DFT results

Formula	Space group	Case	Theory	Remark	Result
dimanganese arsenide (Mn2As)	P4/nmm	-	PBEsol	doubtful	E_f -0.13 eV/atom
CdKCsSe2	P-4m2	-	LDA	-	conduction-band effective mass 0.27 m_0
WNbCN	Pmm2	-	LDA	-	average volume per atom 10.3 A^3/atom
ordered Hf0.5Zr0.5O2	P-4m2	ε_biax = +2.4% in the (001) plane	GW (G0W0@LDA)	-	computed energy band gap 5.59 eV
FeBi2ScO6	R3	+1.2% strain applied along the [0001] axis	MACE-MPA-0 (machine-learned potential)	-	strain energy Es 0.842 meV/atom; stress along the uniaxial loading direction (positive for tension) 1.644 GPa
ordered Na0.5Li0.5BiF6	R-3m	-	HSE06@PBE	-	computed smallest direct gap 4.694 eV
MoPbSr2O6	Fm-3m	pressure: 4.5 GPa	PBE	-	average volume per atom 15.5 A^3/atom
Ca2CrO4	I4/mmm	-	PBE	-	DOS near EF (about ±0.2 eV) 0.354 states/eV per atom; spin polarisation near the Fermi level 92.03 %; highest spin magnetic moment among all atomic sites 1.798 Bohr magnetons